Calculated properties

Compound	Case	Functional	Remark	Result
OH-covered a-SiO2 with 4.1 OH nm⁻²	reaction O-H* + O-Mg(C5H5)* → (O)2Mg* + CpH (later ligand exchange; following O-H* + MgCp2 → O-Mg(C5H5)* + CpH; the grafted Mg is bonded to one O and one OH of the surface), A = 1.45 nm² per surface cell	ωB97M-V//r2SCAN+rVV10	not checked against measurements; one patch of a glass that a learned potential made	reaction energy ΔE_r to the isolated products 1.49 eV; reaction energy to the separated products at the best site found 1.38 eV; reaction energy with products still adsorbed 0.09 eV; desorption energy of the gaseous product 1.40 eV
In-doped wurtzite Ga0.75Sc0.25N with In on 4.17% of cation sites	zero pressure, one Ga34Sc12In2N48 SQS	r2SCAN+rVV10	this method missed its lab check	ε_xx^∞ (x ⊥ c) 5.73; electronic contribution-only relative permittivity ε_∞,33, 3 ∥ c 5.89